Calculated properties

We ran DD-PBE0 on HSE06 geometries on Ti on Zr's site in monoclinic ZrO2 [P21/c] (charge -2, spin 1, about C1 symmetry, nucleus: O with 3 Zr at 2.10 to 2.22 Å and 1 Ti at 2.25 Å, 2.25 Å from the atom with the most spin) and found that its isotropic ¹⁷O HFCC is 1.43 MHz, its A<sub>dip</sub>(¹⁷O) (A∥ = A<sub>iso</sub> + 2A_dip) is -1.35 MHz, its ¹⁷O quadrupole coupling constant is 0.36 MHz and its Voronoi spin population of the atom is 0.039 electrons. We ran PBEsol on HSE06 geometries on the O<sub>i</sub> defect in InGaZnO<sub>4</sub> [P2/m] (Ga and Zn ordered in rows, charge -1, spin 1/2, about Cs symmetry, nucleus: O with 1 Ga at 1.96 Å and 3 In at 2.12 to 2.34 Å, 4.45 Å from the atom with the most spin) (remark: this charge is never the stable one; the state is in doubt) and found that its isotropic ¹⁷O HFCC is -27.5 MHz, its A<sub>dip</sub>(¹⁷O) (A∥ = A<sub>iso</sub> + 2A_dip) is -13.8 MHz, its ¹⁷O quadrupole coupling constant is 1.27 MHz and its Voronoi spin population of the atom is 0.085 electrons. When the Tc<sub>Si</sub> defect in alpha-quartz SiO<sub>2</sub> (charge +2, spin 1/2, about C2 symmetry, nucleus: O with 2 Si at 1.58 to 1.63 Å, 4.1 Å from the atom with the most spin, mean of 2 alike) is calculated with PBEsol on HSE06 geometries, the isotropic ¹⁷O HFCC is -0.87 MHz, the A<sub>dip</sub>(¹⁷O) (A∥ = A<sub>iso</sub> + 2A_dip) is -1.14 MHz, the ¹⁷O quadrupole coupling constant is -5.23 MHz and the Voronoi spin population of the atom is 0.006 electrons. We ran DD-PBE0 on HSE06 geometries on C on O's site in HfZrO4 [Pc] (polar orthorhombic phase, Hf and Zr in alternate (001) planes, charge -1, spin 1/2, on the O site with 2 Hf and 2 Zr at a mean 2.19 Å, about C1 symmetry, nucleus: O with 2 Zr at 2.02 to 2.16 Å and 1 Hf at 2.15 Å, 2.84 Å from the atom with the most spin) (remark: this charge is never the stable one) and found that its isotropic ¹⁷O HFCC is -6.28 MHz, its A<sub>dip</sub>(¹⁷O) (A∥ = A<sub>iso</sub> + 2A_dip) is -2.64 MHz, its ¹⁷O quadrupole coupling constant is 1.49 MHz and its Voronoi spin population of the atom is 0.015 electrons. When the Ru<sub>i</sub> defect in monoclinic HfO<sub>2</sub> [P2<sub>1</sub>/c] (charge +3, spin 1/2, about Ci symmetry, nucleus: O with 4 Hf at 2.15 to 2.71 Å and 1 Ru at 2.18 Å, 2.18 Å from the atom with the most spin, mean of 2 alike) is calculated with DD-PBE0 on HSE06 geometries, the isotropic ¹⁷O HFCC is -0.01 MHz, the A<sub>dip</sub>(¹⁷O) (A∥ = A<sub>iso</sub> + 2A_dip) is -1.82 MHz, the ¹⁷O quadrupole coupling constant is -5.52 MHz and the Voronoi spin population of the atom is 0.001 electrons. When a nearest-neighbor H<sub>i</sub>–Fe<sub>Ga</sub> pair in beta-Ga<sub>2</sub>O<sub>3</sub> [C2/m] (charge +1, spin 5/2, on the Ga site with 6 O at a mean 2.00 Å, about Cs symmetry, nucleus: O with 2 Ga at 1.84 to 1.96 Å and 1 Fe at 1.92 Å, 1.92 Å from the atom with the most spin, mean of 2 alike) is calculated with DD-PBE0 on HSE06 geometries, the isotropic ¹⁷O HFCC is -13.7 MHz, the A<sub>dip</sub>(¹⁷O) (A∥ = A<sub>iso</sub> + 2A_dip) is -2.20 MHz, the ¹⁷O quadrupole coupling constant is 4.11 MHz and the Voronoi spin population of the atom is 0.155 electrons. We ran PBEsol on HSE06 geometries on the Y<sub>In</sub> defect in cubic In<sub>2</sub>O<sub>3</sub> (charge +1, spin 1/2, on the In site with 6 O at a mean 2.19 Å, about C2 symmetry, nucleus: O with 3 In at 2.15 to 2.26 Å, with the most spin, mean of 2 alike) and found that its isotropic ¹⁷O HFCC is -22.5 MHz, its A<sub>dip</sub>(¹⁷O) (A∥ = A<sub>iso</sub> + 2A_dip) is -55.6 MHz, its ¹⁷O quadrupole coupling constant is -5.08 MHz and its Voronoi spin population of the atom is 0.365 electrons. When a nearest-neighbor N<sub>O</sub>–C<sub>Al</sub> pair in α-Al<sub>2</sub>O<sub>3</sub> [R-3c] (charge +1, spin 1/2, about C1 symmetry, nucleus: O with 4 Al at 1.83 to 1.97 Å, 2.66 Å from the atom with the most spin) is calculated with DD-PBE0 on HSE06 geometries (remark: this charge is never the stable one), the isotropic ¹⁷O HFCC is -7.21 MHz, the A<sub>dip</sub>(¹⁷O) (A∥ = A<sub>iso</sub> + 2A_dip) is -5.03 MHz, the ¹⁷O quadrupole coupling constant is 2.33 MHz and the Voronoi spin population of the atom is 0.027 electrons. We ran HSE on Cu on Zn's site next to a vacancy of Zn in wurtzite ZnO [P63mc] (charge -1, spin 1, about Cs symmetry, nucleus: O with 1 Cu at 1.91 Å and 3 Zn at 2.01 to 2.03 Å, 1.91 Å from the atom with the most spin, mean of 2 alike) and found that its isotropic ¹⁷O HFCC is -26.3 MHz, its A<sub>dip</sub>(¹⁷O) (A∥ = A<sub>iso</sub> + 2A_dip) is -17.1 MHz, its ¹⁷O quadrupole coupling constant is -4.05 MHz, its EFG asymmetry (V<sub>xx</sub> − V<sub>yy</sub>)/V<sub>zz</sub> is 0.09, its Voronoi spin population of the atom is 0.211 electrons and its site-projected net spin of s character (PAW sphere) is 0.008 electrons. We ran PBEsol on HSE06 geometries on the C<sub>O</sub> defect in rutile SnO<sub>2</sub> (charge -1, spin 1/2, about C2v symmetry, nucleus: O with 3 Sn at 2.03 to 2.10 Å, 3.0 Å from the atom with the most spin, mean of 4 alike) and found that its isotropic ¹⁷O HFCC is -9.08 MHz, its A<sub>dip</sub>(¹⁷O) (A∥ = A<sub>iso</sub> + 2A_dip) is -2.68 MHz, its ¹⁷O quadrupole coupling constant is 6.26 MHz and its Voronoi spin population of the atom is 0.019 electrons. When the V<sub>Ti</sub> defect in rutile TiO<sub>2</sub> (charge -1, spin 1/2, about C1 symmetry, nucleus: O with 1 O at 1.30 Å and 2 Ti at 2.14 to 2.37 Å, 1.3 Å from the atom with the most spin) is calculated with HSE (remark: this charge is never the stable one; the state is in doubt), the isotropic ¹⁷O HFCC is -38.3 MHz, the A<sub>dip</sub>(¹⁷O) (A∥ = A<sub>iso</sub> + 2A_dip) is -68.9 MHz, the ¹⁷O quadrupole coupling constant is -13.9 MHz, the EFG asymmetry (V<sub>xx</sub> − V<sub>yy</sub>)/V<sub>zz</sub> is 0.69, the Voronoi spin population of the atom is 0.389 electrons and the site-projected net spin of s character (PAW sphere) is 0.007 electrons. When interstitial O in wurtzite GaN [P63mc] (charge -1, spin 1/2, about Cs symmetry, nucleus: O with 3 Ga at 1.80 to 2.11 Å, part of the defect, 2.1 Å from the atom with the most spin) is calculated with r2SCAN on HSE06 geometries (remark: this charge is never the stable one; in a test radical the isotropic part was over 25% off the all-electron value), the isotropic ¹⁷O HFCC is -93.1 MHz and the A<sub>dip</sub>(¹⁷O) (A∥ = A<sub>iso</sub> + 2A_dip) is -44.6 MHz.